Calculated properties

Within r2SCAN, for the best-conducting or the mean polarisation, YCdInSn in Pmmm is found to have an energy of the lowest plasmon for the best-conducting or the mean polarisation of 12.57 eV.
Al6BaGe2 in P4/mmm, tetragonal was studied in r2SCAN, for the best-conducting or the mean polarisation, where its energy of the lowest plasmon for the best-conducting or the mean polarisation equals 13.18 eV.
Within PBEsol, for the best-conducting or the mean polarisation, AlPtSi in F-43m, cubic (wavelength: 633, thickness: 10) is found to have an energy of the lowest plasmon for the best-conducting or the mean polarisation of 18.78 eV.
Within r2SCAN, for the best-conducting or the mean polarisation, BiPoSn in P4/nmm, tetragonal (wavelength: 250, thickness: 10) is found to have an energy of the lowest plasmon for the best-conducting or the mean polarisation of 5.30 eV.
Hg2K in Imma, orthorhombic was studied in r2SCAN, for the best-conducting or the mean polarisation, where its energy of the lowest plasmon for the best-conducting or the mean polarisation equals 2.11 eV.
BiHgLi6 in R-3m, rhombohedral was studied in r2SCAN+rVV10, for the best-conducting or the mean polarisation (remark: above a zero of ε1 at 1.92 eV that is too damped to count), where its energy of the lowest plasmon for the best-conducting or the mean polarisation equals 10.73 eV.
Within r2SCAN, for the best-conducting or the mean polarisation, GaInMg2 in P4/mmm, tetragonal is found to have an energy of the lowest plasmon for the best-conducting or the mean polarisation of 12.32 eV.
Within PBEsol, for the best-conducting or the mean polarisation, GeSc4Si3 in Pmm2, orthorhombic (wavelength: 633, thickness: 10) is found to have an energy of the lowest plasmon for the best-conducting or the mean polarisation of 15.91 eV.
Within r2SCAN+rVV10, for the best-conducting or the mean polarisation, Hg3I in I4/mmm, tetragonal (remark: above a zero of ε1 at 0.75 eV that is too damped to count) is found to have an energy of the lowest plasmon for the best-conducting or the mean polarisation of 10.70 eV.
Within PBEsol, for the best-conducting or the mean polarisation, CaPd2Ga2 in I4/mmm (wavelength: 633, thickness: 10) is found to have an energy of the lowest plasmon for the best-conducting or the mean polarisation of 11.47 eV.
Mo6PbS8 in R-3, rhombohedral (wavelength: 555, thickness: 200) was studied in r2SCAN, for the best-conducting or the mean polarisation (remark: above a zero of ε1 at 0.37 eV that is too damped to count), where its energy of the lowest plasmon for the best-conducting or the mean polarisation equals 21.53 eV.
Bi2BrISr2 in P4/nmm, tetragonal was studied in r2SCAN, for the best-conducting or the mean polarisation, where its energy of the lowest plasmon for the best-conducting or the mean polarisation equals 2.60 eV.
Ga3Mg5 in Pnma, orthorhombic was studied in r2SCAN, for the best-conducting or the mean polarisation, where its energy of the lowest plasmon for the best-conducting or the mean polarisation equals 13.07 eV.
Ga3MgSr in I-4m2, tetragonal was studied in r2SCAN, for the best-conducting or the mean polarisation, where its energy of the lowest plasmon for the best-conducting or the mean polarisation equals 12.52 eV.
Within r2SCAN+rVV10, for the best-conducting or the mean polarisation, InNbS2 in P-6m2 is found to have an energy of the lowest plasmon for the best-conducting or the mean polarisation of 19.52 eV.
Mg6Pd in I4/mmm was studied in r2SCAN, for the best-conducting or the mean polarisation, where its energy of the lowest plasmon for the best-conducting or the mean polarisation equals 10.81 eV.